Calculated properties

compound	space group	system	functional	electronic density of states near the Fermi level (within about 0.4 eV) [states/eV per atom]
MgPd2Cu	No. 123	neutral missing palladium atom, supercell of 32 atoms	DFT-HSE06	0.201